Calculations on the gas-phase reaction Ru(C2H5)Cp(CO)2 + Si(OH)(OSiH3)3 → Ru(C2H5)(OH)(CO)2 + Si(OSiH3)3(cyclo[CHCHCHCHCH]) (second reactant: a molecular model of a lone silanol; surface modeled: silica) with ωB97X-D3(BJ) yield a r(Ru–C) of the reacting bond in the first reactant of 2.25 angstrom, a Mayer bond index for the Ru-C bond that reacts in the first reactant of 1.82, a Hirshfeld atomic charge on ruthenium in reactant 1 of 0.33 e, a length of the reacting Si–O bond in the second reactant of 1.63 angstrom, a Mayer bond order in reactant 2 of the Si–O bond involved in the reaction of 1.34 and a q$_{Hirshfeld}$(Si) at the reaction site in reactant 2 of 0.61 e. With ωB97X-D3(BJ), we obtain for an intermediate of the gas-phase reaction Ru(cyclo[CHCHCHCHN])(EtCp) + Si(OH)3(Si(OH)3) → Ru(cyclo[CHCHCHCHN])(Si(OH)3) + Si(OH)3(cyclo[C(CH2CH3)CHCHCHCH]) (singlet, whose only reacting bonds are the old Ru-C and the new Ru-Si; second reactant: a molecular model of an oxygen vacancy, which is an Si-Si bond; surface modeled: silica) a scissile Ru–C bond distance of 2.19 angstrom, a bond order (Mayer) of the Ru–C bond broken on going from reactants to products of 2.33, an internuclear distance R(Si-Si) of the bond that undergoes scission of 2.96 angstrom, a Mayer bond order of the Si-Si bond cleaved in the reaction of 0.10, a Ru–Si distance (bond formed in the reaction) of 2.34 angstrom and a Ru-Si MBO (bond formed on reaction) of 0.86. With ωB97X-D3(BJ), we obtain for the gas-phase reaction Ru(dmpd)2 + SiH(NH2)3 → RuH(dmpd) + Si(NH2)3(CH(C(CH2)(CH3))2) (second reactant: a molecular model of a hydride on nitride; surface modeled: silicon nitride; dmpd: 2,4-dimethylpentadienyl) a r(Ru–C) of the reacting bond in the first reactant of 2.15 angstrom, a Mayer bond index for the Ru-C bond that reacts in the first reactant of 2.79, a Hirshfeld atomic charge on ruthenium in reactant 1 of 0.38 e, a length of the reacting Si–H bond in the second reactant of 1.49 angstrom, a Mayer bond order in reactant 2 of the Si–H bond involved in the reaction of 0.95 and a Hirshfeld atomic charge q(Si) in the second reactant of 0.42 e. Calculations on the transition state of the gas-phase reaction RuCp2 + Si(OCH3)(OSiH3)3 → Ru(CH3O)Cp + Si(OSiH3)3(cyclo[CHCHCHCHCH]) (singlet path, step 2 of 2; second reactant: a molecular model of a methoxy group; surface modeled: silica) with ωB97X-D3(BJ) (remark: another of the model's groups binds in the highest saddle, which may lie too low) yield a scissile Ru–C bond distance of 2.42 angstrom, a bond order (Mayer) of the Ru–C bond broken on going from reactants to products of 0.30, a scissile Si–O bond distance of 1.82 angstrom, a bond order (Mayer) of the Si–O bond broken on going from reactants to products of 0.76, a Ru–O distance (bond formed in the reaction) of 2.12 angstrom and a Ru-O MBO (bond formed on reaction) of 0.33. With ωB97X-D3(BJ), we obtain for the transition state of the gas-phase ligand exchange Ru(CH2CHCH2)2(cod) + Si2H6 → RuH(CH2CHCH2)(cod) + CH2CHCH2SiH2SiH3 (singlet path; cod: 1,5-cyclooctadiene) a length of the Ru-C bond being cleaved of 2.39 angstrom, an order of the breaking ruthenium-carbon bond from Mayer analysis of 0.39, a length of the Si-H bond being cleaved of 1.80 angstrom, an order of the breaking silicon-hydrogen bond from Mayer analysis of 0.26, a length of the forming Ru–H bond of 1.61 angstrom and a Mayer bond order (MBO) of the Ru–H bond being formed of 0.56. Calculations on an intermediate of the gas-phase protolysis Ru(C2H5)Cp(CO)2 + CH3OH → Ru(CH3O)Cp(CO)2 + C2H6 (singlet, in which the incoming O or N is bound to a CO's carbon) with ωB97X-D3(BJ) yield a scissile Ru–C bond distance of 2.59 angstrom, a bond order (Mayer) of the Ru–C bond broken on going from reactants to products of 0.23, a scissile H–O bond distance of 2.35 angstrom, a bond order (Mayer) of the H–O bond broken on going from reactants to products of 0.00, a Ru–O distance (bond formed in the reaction) of 2.89 angstrom and a Ru-O MBO (bond formed on reaction) of 0.00. Calculations on an intermediate of the gas-phase reaction Ru(C2H5)Cp(CO)2 + HOSiH2OSiH2OH → Ru(OSiH2OSiH2OH)Cp(CO)2 + C2H6 (singlet, whose only reacting bonds are the old Ru-C and the old H-O and the new H-C; path: proton relay through the neighboring OH; second reactant: a molecular model of a pair of neighbouring silanols; surface modeled: silica) with ωB97X-D3(BJ) yield a scissile Ru–C bond distance of 2.54 angstrom, a bond order (Mayer) of the Ru–C bond broken on going from reactants to products of 0.34, a H-O distance (shorter bond that the reaction breaks) of 1.01 Å, a H-O Mayer bond order (shorter bond that the reaction breaks) of 0.82, a H-O distance (longer bond that the reaction breaks) of 2.09 Å and a H-O Mayer bond order (longer bond that the reaction breaks) of 0.05. With ωB97X-D3(BJ), we obtain for an intermediate of the gas-phase reaction Ru(C2H5)Cp(CO)2 + Si(NH2)(OSiH3)3 → Ru(NHSi(OSiH3)3)Cp(CO)2 + C2H6 (singlet, in which the incoming O or N is bound to a CO's carbon; second reactant: a molecular model of an amino group on oxide; surface modeled: silicon oxynitride) a scissile Ru–C bond distance of 4.09 angstrom, a bond order (Mayer) of the Ru–C bond broken on going from reactants to products of 0.03, a scissile H–N bond distance of 2.96 angstrom, a bond order (Mayer) of the H–N bond broken on going from reactants to products of 0.00, a Ru–N distance (bond formed in the reaction) of 2.15 angstrom and a Ru-N MBO (bond formed on reaction) of 0.39.